Calculated properties

Q: What does rev-vdW-DF2 give for the reaction Ir(EtCp)(chd)* + O* → Ir(cyclo[C(CHCH3)CHCHCHCH])(chd)* + OH* on Ir(211) precovered with 7.7 O per nm² (1.82 nm² cell, chd: 1,3-cyclohexadiene) (remark: this method missed its lab check on clean surfaces' barriers; an adsorbate's ring lies on the surface, and has nearly left its metal)?
A: The activation barrier from the separately adsorbed reactants is 1.52 eV.

Task: estimate the r2SCAN+rVV10//rev-vdW-DF2 result for the reaction of adsorbed H2O2 with adsorbed O to give adsorbed OOH and adsorbed OH on Mo(110) pre-covered with 10.7 O atoms per nm² (surface cell area 1.12 nm²) (remark: the same calculation in rev-vdW-DF2 missed its lab check on clean surfaces' barriers; an adsorbed state may be short-lived; the layer has a lower arrangement that the search missed; the layer rearranges into a higher form than its reference, and a lower one may exist; only an estimate, as no saddle converged).
Answer: activation barrier from the separately adsorbed reactants 0.52 eV

Task: estimate the optB88-vdW//rev-vdW-DF2 result for the reaction of adsorbed RhCl(PF3)2 with adsorbed B to give adsorbed Rh(PF3)2 and adsorbed BCl on Rh(211) pre-covered with 11.2 B atoms per nm² (surface cell area 1.78 nm²) (remark: the same calculation in rev-vdW-DF2 missed its lab check on clean surfaces' barriers; the surface itself rearranges; a bond is so stretched that an adsorbate may be little more than its pieces; it may split as it lands).
Answer: activation barrier from the separately adsorbed reactants 0.66 eV

Task: estimate the RPBE//rev-vdW-DF2 result for the reaction Ru(hfac)2(CO)2* + O* → Ru(hfac)(CO)2* + CF3C(O)2CHC(CF3)O* on Ru(0001) precovered with 5.0 O per nm² (1.59 nm² cell, hfac: hexafluoroacetylacetonate) (remark: only an estimate, as no saddle converged).
Answer: activation barrier from the separately adsorbed reactants 1.70 eV